CHNH$_{2}$(a) → CNH$_{2}$(a) + H(a) on the Mo(111) facet
functional: harmonic transition-state theory on r²SCAN+rVV10//rev-vdW-DF2
remark: the same calculation in rev-vdW-DF2 missed its lab check on barriers
log10 of the forward rate constant in s⁻¹ (200 °C): 12.1
log10 of the forward rate constant in s⁻¹ (300 °C): 12.3
log10 of the forward rate constant in s⁻¹ (400 °C): 12.4
log10 of the backward rate constant in s⁻¹ (300 °C, per site at unit coverages): 5.0

CH$_{3}$C(CH$_{2}$)O* + O* → CH$_{2}$C(CH$_{2}$)O* + OH* step on the (10$\bar{1}$5) surface of Ru
functional: harmonic transition-state theory on optB88-vdW//rev-vdW-DF2
remark: the same calculation in rev-vdW-DF2 missed its lab check on barriers; the barrier may be too low, as DFT didn't follow the whole path
log10 of the forward rate constant in s⁻¹ (200 °C, per site at unit coverages): -1.3
log10 of the forward rate constant in s⁻¹ (300 °C, per site at unit coverages): 1.1
log10 of the forward rate constant in s⁻¹ (400 °C, per site at unit coverages): 2.8
log10 of the backward rate constant in s⁻¹ (300 °C, per site at unit coverages): 2.8